Simulation summary

- CoCu5Al4 [C2/m], (010) surface, 4.0 Å film: PET-OMat-S (machine-learned potential) surface formation energy 1.33 J/m²
- Rh$_2$Ge, (100)-cut slab, t ≈ 11 Å, outermost Rh atoms replaced with Co: DFT-PBEsol magnetic moment 0.18 μB/atom
- RuIr$_4$ [#87], (110)-oriented surface, 17.1 Å thick layer: optB88-vdW density of states N(E) averaged over approximately E$_F$ ± 0.2 eV 1.048 states/eV per atom
- InAlAsSb [#160], (11$\bar{2}$0)-oriented surface, 4.3 Å thick layer: DFT-HSE06 surface formation energy 0.42 J/m²
- Zr4SnC2Sb [P-6m2], (11-20) surface, 8.4 Å film: PET-OMat-S (machine-learned potential) surface formation energy 1.69 J/m²
- YWN$_3$ [#40], (100)-oriented surface, 7.5 Å thick layer: DFT-PBEsol surface formation energy 1.38 J/m²
- Ba6Au3As2P [Immm]: DFT-r2SCAN bulk modulus 40 GPa
- AgCuAu$_2$Sn$_2$ [#12], substitutional In on the Ag site, 1 of 6 replaced: rev-vdW-DF2 density of states N(E) averaged over approximately E$_F$ ± 0.4 eV 0.315 states/eV per atom
- marcasite-type ruthenium dinitride, (100)-oriented surface, 8.1 Å thick layer: TM electron work function 4.53 eV
- InAl$_4$P$_3$Sb$_2$ [#160]: PBE0 calculated maximum bandgap in the neighbourhood of the Fermi energy 1.891 eV, calculated energy separation between the highest filled and lowest empty states 1.891 eV
- PtPdAgAl [#99], neutral Pd-on-Ag antisite defect, 32-atom supercell, referenced to the pure elements: DFT-HSE06 (remark: doubtful: it includes the strain energy of another functional's geometry) E$_{form}$ -0.05 eV
- CrCoB [#69], (110)-oriented surface, 5.3 Å thick layer: PBEsol+DMFT calculated bandgap energy 0.00 eV